First-principles data

TbAl2Si2 [P-3m1], (10-12) surface; r²SCAN; surface energy γ 0.89 J/m2
TiVCu2 [P4/nmm], (110) surface; r²SCAN; surface energy γ 1.99 J/m2
IrB [P-6m2], (30-31) surface; r²SCAN; surface energy γ 2.10 J/m2
CsK2Au3Sb2 [R-3m], (0001) surface; r2SCAN+rVV10; surface energy γ 0.33 J/m2
CaAl4S7 [Pmn21], (001) surface; r²SCAN; surface energy γ 0.50 J/m2
ordered Mg0.8Cd0.2Se [P3m1], (11-20) surface; r2SCAN+rVV10; surface energy γ 0.57 J/m2
Li2SnSiS4 [I-42m], (110) surface; r2SCAN+rVV10; surface energy γ 0.48 J/m2
Bi3Te2Se2 [C2/m], (20-1) surface; r2SCAN+rVV10; surface energy γ 0.24 J/m2
ordered Ga0.125Al0.875N [Cm], (023) surface; r²SCAN; surface energy γ 2.44 J/m2
Mg2Cu3Si [P63/mmc], (10-13) surface; r²SCAN; surface energy γ 1.40 J/m2
Pd16B3 [C2/c], (40-1) surface; RPBE; surface energy γ 1.20 J/m2
orthorhombic SrHfO3 [Pnma], (100) surface; r²SCAN; surface energy γ 1.45 J/m2
TaReSi [P-62m], (10-11) surface; r2SCAN+rVV10; surface energy γ 2.77 J/m2
Hf4Ru5In [R-3m], (11-23) surface; r²SCAN; surface energy γ 2.57 J/m2
Ga2V3O8 [P63mc], (10-12) surface; r²SCAN (remark: may be polar); surface energy γ 1.15 J/m2
Hf5NiSn3 [P63/mcm], (0001) surface, no spin; LDA; surface energy γ 1.81 J/m2
Ti3O4F [C2/m], (20-1) surface; r²SCAN; surface energy γ 0.91 J/m2
Gd3AuO6 [P-1], (1-10) surface; r²SCAN; surface energy γ 0.86 J/m2
Sr8Hf7VN16 [C2/m], (13-1) surface; GGA-PBEsol; surface energy γ 0.88 J/m2
HP3-SiS2, (110) surface; r2SCAN+rVV10; surface energy γ 0.80 J/m2
MgZn15Si8O40 [P1], (021) surface; r²SCAN; surface energy γ 0.72 J/m2
Ti6GaC [R-3], (11-20) surface; r²SCAN; surface energy γ 2.06 J/m2
BiIrO4 [P21/c], (100) surface; r²SCAN; surface energy γ 0.49 J/m2
YMoN3 [C2/c], (010) surface; r²SCAN; surface energy γ 1.14 J/m2